Computed values

Task: estimate the PBEsol result for a neutral Cl vacancy (site 1 of 3) in Na6Cl5Br (C2/m) (36-atom cell).
Answer: net spin moment of the cell 1 μB and largest spin moment on one atom 0.020 μB

Task: estimate the AM05 result for a neutral interstitial Li atom in CuAlTi$_{2}$O$_{6}$ (R3) (40-atom simulation cell).
Answer: net spin moment of the cell 1 μB and largest spin moment on one atom 0.206 μB

Task: estimate the r2SCAN+D3(BJ) result for As at the Se position (site 1 of 3) in ordered In$_{0.75}$Ga$_{0.25}$Te$_{0.25}$Se$_{0.75}$ (P3m1) (1 in every 12 substituted) (remark: doubtful: the moment doesn't fit the electron count, so bands are partly filled on this k-mesh).
Answer: net spin moment of the cell 0.780 μB and largest spin moment on one atom 0.094 μB

Q: What does revTPSS give for a neutral Mo vacancy (next to 3 S and 3 Te) in Mo2S3Te (P3m1) (24-atom cell) (remark: doubtful: the moment doesn't fit the electron count, so bands are partly filled on this k-mesh)?
A: The net spin moment of the cell is 0.750 μB and the largest spin moment on one atom is 0.111 μB.

Task: estimate the revPBE+D3(BJ) result for C at the N position (site 8 of 8) in ordered Sn$_{1.5}$GeSi$_{0.5}$N$_{4}$ (Pm) (12.5% C doping).
Answer: net spin moment of the cell 1 μB and largest spin moment on one atom 0.232 μB

Task: estimate the PBE+D3(BJ) result for As at the Te position (site 2 of 2) in ordered GaTe$_{0.5}$Se$_{0.5}$ (P3m1) (1 in every 8 substituted) (remark: doubtful).
Answer: net spin moment of the cell 0.187 μB and largest spin moment on one atom 0.023 μB

Task: estimate the PBEsol result for Li at the Zn position in BeZnO$_{2}$ (P3m1) (1 in every 9 substituted) (remark: doubtful).
Answer: net spin moment of the cell 0.000 μB and largest spin moment on one atom 0.000 μB

Task: estimate the LDA result for C at the N position (next to 3 Al and 1 Sc) in ordered Sc$_{0.5}$Al$_{0.5}$N (P3m1) (1 in every 18 substituted) (remark: doubtful).
Answer: net spin moment of the cell 1 μB

Q: What does LAK give for a neutral N vacancy (site 1 of 2) in Li16Nb2N8O (R-3) (27-atom cell) (remark: doubtful)?
A: The net spin moment of the cell is 1 μB.

Task: estimate the LDA result for Ge substituting for B in AlBSb2 (P-4m2) (1 in 8) (remark: doubtful).
Answer: net spin moment of the cell 0.226 μB and largest spin moment on one atom 0.028 μB

Q: What does PBE give for Sb at the Ti position in vacancy-ordered double perovskite rubidium hexachlorotitanate (Fm$\bar{3}$m) (1 in every 4 substituted)?
A: The net spin moment of the cell is 0.999 μB and the largest spin moment on one atom is 0.203 μB.

Task: estimate the PBEsol result for a neutral Ga monovacancy in ordered CuGa$_{0.5}$In$_{0.5}$O$_{2}$ (P$\bar{3}$m1) (32-atom simulation cell).
Answer: net spin moment of the cell 3 μB and largest spin moment on one atom 0.209 μB